Computed values

formula  system  functional  remark  result
the aqueous cleavage of the Ge-Si bond of Ge(SiH3)3-SiH3 (a cluster model of SiGe) by water (helped by NH3)  3 further explicit waters, etchant at 1 mol/L, direct path with no adduct  PBE0-D3(BJ)/SMD//B3LYP-D4  this method missed its lab check  ΔGRC relative to isolated reactants (T = 25 °C) 31.2 kJ mol⁻¹; free energy ΔG at 25 °C of the first activated complex, in which Ge-O forms as Ge-Si breaks, taking the separated reactants as zero 174.1 kJ mol⁻¹; intermediate free energy referenced to the free reactants (bond broken, entering group bonded to the centre, 25 °C) 154.5 kJ mol⁻¹; ΔG(separated reactants → TS2) at 25 °C (H transfer) 159.4 kJ mol⁻¹; Gibbs energy ΔG of the post-reactive complex relative to the reactants at infinite separation (25 °C) 60.3 kJ mol⁻¹
joint HF–H3PO4 attack on the Si-O bond of Si(OH)2F-OH in water  1 M pre-complexed etchant, +3 explicit H2O, associative route  ωB97M-V/C-PCM//B3LYP-D4  this method missed its lab check  ΔGRC relative to isolated reactants (T = 25 °C) 22.0 kJ mol⁻¹; activation free energy ΔG‡ from the isolated reactants to TS1 at 25 °C (H transfer with formation of the Si-F bond) 52.3 kJ mol⁻¹; free-energy difference at 25 °C (first intermediate, an adduct, minus separated reactants) 18.7 kJ mol⁻¹; free energy of intermediate 2 (an adduct) with respect to the isolated reactants at 25 °C 31.7 kJ mol⁻¹; ΔG(INT3, adduct) vs. separated reactants at 25 °C 17.1 kJ mol⁻¹; ΔG(TS3, Si–O cleavage) vs. separated reactants at 25 °C 22.7 kJ mol⁻¹
aqueous-phase hydrolysis of the Hf-O linkage by water in the Hf(OH)3-OHf(OH)3 cluster representing HfO2  pure-water hydrolysis, 2 explicit water molecules added  PBE0-D3(BJ)/SMD//B3LYP-D4  this method missed its lab check; includes the metal's uptake of water; the metal may hold too few waters; forms with a further bridge, which can be much lower, were left out  ΔGRC relative to isolated reactants (T = 25 °C) -61.8 kJ mol⁻¹; ΔG‡ (Hf–O cleavage, 25 °C, vs. separated reactants) -17.1 kJ mol⁻¹; Gibbs energy ΔG of the post-reactive complex relative to the reactants at infinite separation (25 °C) -22.1 kJ mol⁻¹
the aqueous cleavage of the Ge-Si bond of GeH2(SiH3)-SiH3 (a cluster model of SiGe) by HF  no further explicit waters, etchant at 1 mol/L, direct path with no adduct  r²SCAN-D4/SMD//B3LYP-D4  this method missed its lab check  ΔGRC relative to isolated reactants (T = 25 °C) 21.4 kJ mol⁻¹; free-energy barrier from the separated reactants for Ge–F bond formation and Ge–Si bond cleavage with hydrogen transfer at 25 °C 185.2 kJ mol⁻¹; Gibbs energy ΔG of the post-reactive complex relative to the reactants at infinite separation (25 °C) -4.7 kJ mol⁻¹